Computed values

Calculations on the elementary step Si3H8* → SiH3SiH2* + SiH3* over the Si termination of NiSi2(111) in the presence of preadsorbed nickel (15.6 atoms/nm²) (1.15 nm² cell) with r2SCAN+rVV10//rev-vdW-DF2 (remark: the same calculation in rev-vdW-DF2 missed its lab check on clean surfaces' barriers; the barrier may be far too high, as the path may not begin at the reactant's lowest pose; the saddle is mainly another motion than the bond's breaking) yield an E_a,rev (from separately adsorbed products) of 2.05 eV and a transition-state energy relative to the gas-phase reactant of -3.17 eV.

Calculations on hydrogen loss from adsorbed Si3H8 (Si3H8* → SiH3SiHSiH3* + H*) on the Si-terminated C54-TiSi2(111) slab carrying 3.7 preadsorbed N(CH3)2/nm² (1.36 nm² cell) with r2SCAN+rVV10//rev-vdW-DF2 (remark: the same calculation in rev-vdW-DF2 missed its lab check on clean surfaces' barriers; the surface itself rearranges; the layer rearranges into a higher form than its reference, and a lower one may exist) yield an E_a,rev (from separately adsorbed products) of 0.51 eV.

Calculations on SiH3CH3(ads) → SiH2CH3(ads) + H(ads) on Si-terminated PtSi(011), axes b < a < c, at an F precoverage of 7.6 nm⁻² (1.58 nm² cell) with r2SCAN+rVV10//rev-vdW-DF2 (remark: the same calculation in rev-vdW-DF2 missed its lab check on clean surfaces' barriers; the surface itself rearranges; the layer rearranges into a lower form than its reference; an adsorbed state may be short-lived; the layer has a lower arrangement that the search missed; the saddle has no imaginary mode on a rigid slab; counts from the reactant's rearranged layer; the top may be too high, as its layer is in a higher form than the reactant's; may include a further rebuilding of the surface) yield an E_a,rev (from separately adsorbed products) of 0.81 eV.

Calculations on the elementary step Si3H8* → SiH3SiH2* + SiH3* over the Si termination of NbSi2(10-12) in the presence of preadsorbed bromine (6.5 atoms/nm²) (1.53 nm² cell) with RPBE//rev-vdW-DF2 (remark: the surface itself rearranges; the layer rearranges into a higher form than its reference, and a lower one may exist; an adsorbed state may be short-lived; only an estimate, as no saddle converged) yield an E_a,rev (from separately adsorbed products) of 2.87 eV.

With RPBE//rev-vdW-DF2, we obtain for CH3CH2I* → CH2CH2I* + H* on acac-precovered Ir(111) (3.1 acac/nm²) (1.61 nm² cell, acac: acetylacetonate) (remark: the layer rearranges into a higher form than its reference, and a lower one may exist; an adsorbed state may be short-lived; the layer rearranges into a lower form than its reference; the layer has a lower arrangement that the search missed; the barrier may be too high, as the path starts above the reactants' lowest state; the search may have missed a lower arrangement of the layer) an E_a,rev (from separately adsorbed products) of 1.05 eV.

With r2SCAN+rVV10//rev-vdW-DF2, we obtain for the surface step AlH(CH3)2(ads) → AlH(CH3)(ads) + CH3(ads) on Al/Ir-terminated IrAl(110) with a preadsorbed F coverage of 9.8 nm⁻² (1.02 nm² cell) (remark: the same calculation in rev-vdW-DF2 missed its lab check on clean surfaces' barriers; the surface itself rearranges; the layer rearranges into a higher form than its reference, and a lower one may exist; an adsorbed state may be short-lived; the layer has a lower arrangement that the search missed; the saddle has no imaginary mode on a rigid slab; the search may have missed a lower arrangement of the layer; may include a further rebuilding of the surface) an E_a,rev (from separately adsorbed products) of 0.78 eV.

Calculations on the reaction SiH3CH3* → CH3* + SiH3* on Ru/Si-terminated CsCl-type RuSi(110) precovered with 3.1 PF3 per nm² (0.97 nm² cell) with rev-vdW-DF2 (remark: this method missed its lab check on clean surfaces' barriers; the surface itself rearranges) yield an E_a,rev (from separately adsorbed products) of 0.68 eV, a transition-state energy relative to the gas-phase reactant of -0.10 eV and a change in transition-state energy from the clean surface, with both energies relative to the gas of 0.16 eV.

Calculations on the reaction SiHCl3* → SiCl3* + H* on Si-terminated Mo3Si(110) precovered with 14.8 F per nm² (1.35 nm² cell) with optB88-vdW//rev-vdW-DF2 (remark: the same calculation in rev-vdW-DF2 missed its lab check on clean surfaces' barriers; the surface itself rearranges; the layer rearranges into a higher form than its reference, and a lower one may exist; the layer rearranges into a lower form than its reference; the layer has a lower arrangement that the search missed; counts from the reactant's rearranged layer; the top may be too high, as its layer is in a higher form than the reactant's; may include a further rebuilding of the surface; the barrier may be too low, as DFT didn't follow the whole path) yield an E_a,rev (from separately adsorbed products) of 1.52 eV.

Calculations on SiH2Cl2* dissociation to SiH2Cl* + Cl* on the Ni/Si termination of NiSi(111), Cp-precovered at 1.9 nm⁻² (1.54 nm² cell) with r2SCAN+rVV10//rev-vdW-DF2 (remark: the same calculation in rev-vdW-DF2 missed its lab check on clean surfaces' barriers; getting through the layer probably has a higher barrier; only an estimate, as no saddle converged; the top lies below the separated reactants or products) yield an E_a,rev (from separately adsorbed products) of 1.61 eV and a transition-state energy relative to the gas-phase reactant of -0.51 eV.

With optB88-vdW//rev-vdW-DF2, we obtain for SiH2I2* → SiHI2* + H* on Co/Si-terminated CoSi(100) with 1.9 EtCp/nm² preadsorbed (1.56 nm² cell) (remark: the same calculation in rev-vdW-DF2 missed its lab check on clean surfaces' barriers) an E_a,rev (from separately adsorbed products) of 0.31 eV and a transition-state energy relative to the gas-phase reactant of -2.12 eV.

With r2SCAN+rVV10//rev-vdW-DF2, we obtain for the surface reaction SiH2Cl2_ad → SiH2Cl_ad + Cl_ad on Si-terminated WSi2(112) (tetragonal phase) in the presence of 6.4 coadsorbed Br per nm² (1.24 nm² cell) (remark: the same calculation in rev-vdW-DF2 missed its lab check on clean surfaces' barriers; the surface itself rearranges; the layer rearranges into a higher form than its reference, and a lower one may exist; the layer has a lower arrangement that the search missed) an E_a,rev (from separately adsorbed products) of 2.05 eV.

Calculations on SiH3Cl* dissociation into SiH3* and Cl* on Si-terminated CoSi2(111) with 5.4 preadsorbed Co atoms per nm² (1.12 nm² cell) with RPBE//rev-vdW-DF2 (remark: the barrier may be too low, as DFT didn't follow the whole path) yield an E_a,rev (from separately adsorbed products) of 0.96 eV and a transition-state energy relative to the gas-phase reactant of -0.90 eV.

Calculations on the reaction AlH(CH3)2* → Al(CH3)2* + H* on Al-terminated γ-TiAl(110) precovered with 4.4 N(CH3)2 per nm² (1.37 nm² cell) with rev-vdW-DF2 (remark: this method missed its lab check on clean surfaces' barriers; the layer rearranges into a higher form than its reference, and a lower one may exist) yield an E_a,rev (from separately adsorbed products) of 0.98 eV, a transition-state energy relative to the gas-phase reactant of -0.74 eV and a change in transition-state energy from the clean surface, with both energies relative to the gas of 0.81 eV.

With RPBE//rev-vdW-DF2, we obtain for the surface step AlH(CH3)2(ads) → AlH(CH3)(ads) + CH3(ads) on Al/Ni-terminated NiAl(110) with a preadsorbed Cl coverage of 7.5 nm⁻² (0.94 nm² cell) an E_a,rev (from separately adsorbed products) of 0.82 eV, a transition-state energy relative to the gas-phase reactant of -0.08 eV and a change in transition-state energy from the clean surface, with both energies relative to the gas of 0.45 eV.

With rev-vdW-DF2, we obtain for the reaction RuO(cymene)* → Ru(cymene)* + O* on Ru(10-15) precovered with 8.9 O per nm² (1.69 nm² cell, cymene: p-cymene) (remark: this method missed its lab check on clean surfaces' barriers; the layer rearranges into a lower form than its reference; the layer has a lower arrangement that the search missed; the search may have missed a lower arrangement of the layer) an E_a,rev (from separately adsorbed products) of 1.11 eV.

With optB88-vdW//rev-vdW-DF2, we obtain for the reaction Rh(CH3C(O)CHC(CH2)O)(acac)2* → Rh(acac)2* + CH3C(O)CHC(CH2)O* on Rh(111) precovered with 23.5 B per nm² (1.57 nm² cell, acac: acetylacetonate) (remark: the same calculation in rev-vdW-DF2 missed its lab check on clean surfaces' barriers; the surface itself rearranges; the layer rearranges into a higher form than its reference, and a lower one may exist; the layer has a lower arrangement that the search missed; counts from the reactant's rearranged layer; the search may have missed a lower arrangement of the layer) an E_a,rev (from separately adsorbed products) of 3.31 eV.

Calculations on the dissociation of Al(CH3)3* into Al(CH3)2* and CH3* on the Al-terminated RuAl(100) slab precovered by CO at 11.2 per nm² (1.07 nm² cell) with optB88-vdW//rev-vdW-DF2 (remark: the same calculation in rev-vdW-DF2 missed its lab check on clean surfaces' barriers; the layer rearranges into a higher form than its reference, and a lower one may exist; an adsorbed state may be short-lived; the surface itself rearranges; the path may rise further; only an estimate, as no saddle converged) yield an E_a,rev (from separately adsorbed products) of 2.38 eV.

With RPBE//rev-vdW-DF2, we obtain for the surface reaction Si3H8* → SiH3SiHSiH3* + H* on nickel-terminated δ-Ni2Si(100) (axes b < a < c) precovered with 5.7 chlorine atoms/nm² (1.05 nm² cell) an E_a,rev (from separately adsorbed products) of 0.68 eV, a transition-state energy relative to the gas-phase reactant of 0.30 eV and a change in transition-state energy from the clean surface, with both energies relative to the gas of 2.23 eV.

Calculations on the reaction N2O* → NO* + N* on Mo(110) precovered with 2.9 (CH3)3CN per nm² (1.75 nm² cell) with r2SCAN+rVV10//rev-vdW-DF2 (remark: the same calculation in rev-vdW-DF2 missed its lab check on clean surfaces' barriers) yield an E_a,rev (from separately adsorbed products) of 2.86 eV and a transition-state energy relative to the gas-phase reactant of -2.57 eV.

With optB88-vdW//rev-vdW-DF2, we obtain for the reaction Si3H8* → SiH3SiHSiH3* + H* on Si-terminated MnP-type RhSi(011) (axes b < a < c) precovered with 4.4 PF3 per nm² (1.58 nm² cell) (remark: the same calculation in rev-vdW-DF2 missed its lab check on clean surfaces' barriers; an adsorbed state may be short-lived) an E_a,rev (from separately adsorbed products) of 0.44 eV.

With rev-vdW-DF2, we obtain for the reaction Cu(dmap)2* → Cu(dmap)* + dmap* on Al-terminated θ-CuAl2(001) precovered with 10.9 O per nm² (1.83 nm² cell, dmap: 1-dimethylamino-2-propoxide) (remark: this method missed its lab check on clean surfaces' barriers; the surface itself rearranges; the layer rearranges into a lower form than its reference; the layer has a lower arrangement that the search missed; the layer rearranges into a higher form than its reference, and a lower one may exist) an E_a,rev (from separately adsorbed products) of 2.81 eV.

With RPBE//rev-vdW-DF2, we obtain for Si3H8* dissociation to SiH3SiHSiH3* + H* on the (112) face of Si-terminated tetragonal MoSi2 carrying 2.4 (CH3)3CN per nm² (1.65 nm² cell) (remark: the layer rearranges into a higher form than its reference, and a lower one may exist; the barrier may be too low, as DFT didn't follow the whole path) an E_a,rev (from separately adsorbed products) of 1.14 eV.

Calculations on H loss from adsorbed CH2 to give CH* and H* on the Al/Rh termination of RhAl(110) after preadsorption of 5.9 Al(CH3)/nm² (1.01 nm² cell) with optB88-vdW//rev-vdW-DF2 (remark: the same calculation in rev-vdW-DF2 missed its lab check on clean surfaces' barriers; an adsorbed state may be short-lived; the surface itself rearranges; only an estimate, as no saddle converged) yield an E_a,rev (from separately adsorbed products) of 0.84 eV.

Calculations on the SiH2Cl2* → SiHCl2* + H* elementary reaction on Si-terminated IrSi ((011) facet, axes b < a < c) with an Si precoverage of 7.6 per nm² (1.57 nm² cell) with optB88-vdW//rev-vdW-DF2 (remark: the same calculation in rev-vdW-DF2 missed its lab check on clean surfaces' barriers; a pose with a barely broken bond is lower; an adsorbed state may be short-lived) yield an E_a,rev (from separately adsorbed products) of 1.22 eV.

Calculations on SiH3Cl* dissociation into SiH2Cl* and H* on Si-terminated TaSi2(10-12) with 7.9 preadsorbed Br atoms per nm² (1.53 nm² cell) with r2SCAN+rVV10//rev-vdW-DF2 (remark: the same calculation in rev-vdW-DF2 missed its lab check on clean surfaces' barriers; the surface itself rearranges; the layer rearranges into a higher form than its reference, and a lower one may exist; an adsorbed state may be short-lived; the layer has a lower arrangement that the search missed; may include a further rebuilding of the surface) yield an E_a,rev (from separately adsorbed products) of 1.00 eV.

With optB88-vdW//rev-vdW-DF2, we obtain for HCN* → CH* + N* on Al/Sc-terminated Al3Sc(111) with 12.1 N per nm² already adsorbed (1.16 nm² cell) (remark: the same calculation in rev-vdW-DF2 missed its lab check on clean surfaces' barriers; the surface itself rearranges; the layer rearranges into a higher form than its reference, and a lower one may exist; the layer rearranges into a lower form than its reference; the layer has a lower arrangement that the search missed; may include a further rebuilding of the surface) an E_a,rev (from separately adsorbed products) of 2.52 eV.